Task: estimate the r²SCAN+U result for delafossite cuprous chromite.
Answer: density-of-states mass of the electrons 3.10 mₑ, electrons' least distance to the next band, among the states near their edge 0.00 eV, electron mass in the lightest direction 0.98 mₑ, electron mass in the heaviest direction 1.22 mₑ, electrons' distance to the next band at their edge 0.36 eV and density-of-states mass of the holes 9.17 mₑ

Task: estimate the DFT (r2SCAN) result for the cesium calcium vanadium oxide CsCa2V3O10 (P4/mmm, no. 123).
Answer: density-of-states mass of the electrons 0.83 mₑ, electron mass in the lightest direction 0.27 mₑ, electrons' distance to the next band at their edge 0.19 eV, density-of-states mass of the holes 7.01 mₑ, hole mass in the lightest direction 2.62 mₑ and holes' distance to the next band at their edge 0.00 eV

Q: What does DFT (r2SCAN) give for wurtzite-stannite Cu2CdSiS4?
A: The density-of-states mass of the electrons is 0.24 mₑ, the electron mass in the lightest direction is 0.21 mₑ, the electron mass in the heaviest direction is 0.31 mₑ, the electrons' distance to the next band at their edge is 0.73 eV, the density-of-states mass of the holes is 1.38 mₑ and the hole mass in the lightest direction is 0.59 mₑ.

Task: estimate the r²SCAN+D4 result for Bi2O2ICl (P4mm, no. 99).
Answer: density-of-states mass of the electrons 0.46 mₑ, electrons' least distance to the next band, among the states near their edge 0.69 eV, electron mass in the lightest direction 0.29 mₑ, electron mass in the heaviest direction 1.20 mₑ, electrons' distance to the next band at their edge 0.69 eV and density-of-states mass of the holes 3.27 mₑ

Q: What does DFT (r2SCAN) give for AlAsS4 (I-4, no. 82)?
A: The density-of-states mass of the electrons is 0.66 mₑ, the electron mass in the lightest direction in r2SCAN is 0.54 mₑ, the electron mass in the heaviest direction is 0.78 mₑ, the electrons' distance to the next band at their edge is 1.93 eV, the density-of-states mass of the holes is 5.13 mₑ and the hole mass in the lightest direction is 1.60 mₑ.

Task: estimate the DFT (r2SCAN) result for double perovskite BYNO.
Answer: density-of-states mass of the electrons 5.35 mₑ, electron mass in the lightest direction 0.78 mₑ, electron mass in the heaviest direction 0.78 mₑ, electrons' distance to the next band at their edge 0.00 eV, density-of-states mass of the holes 7.18 mₑ and hole mass in the lightest direction 2.19 mₑ

Task: estimate the DFT (r2SCAN) result for the barium gold oxide Ba5Au2O8 (I4/mmm, no. 139).
Answer: density-of-states mass of the electrons 0.65 mₑ, electron mass in the lightest direction 0.47 mₑ, electron mass in the heaviest direction 1.39 mₑ, electrons' distance to the next band at their edge 0.93 eV, density-of-states mass of the holes 2.56 mₑ and hole mass in the lightest direction 1.59 mₑ

Task: estimate the r²SCAN+rVV10 result for barium orthoborate (R-3c, no. 167).
Answer: density-of-states mass of the electrons 0.99 mₑ, electron mass in the lightest direction 0.53 mₑ, electron mass in the heaviest direction 1.37 mₑ, electrons' distance to the next band at their edge 0.33 eV, density-of-states mass of the holes 27.12 mₑ and hole mass in the lightest direction 12.87 mₑ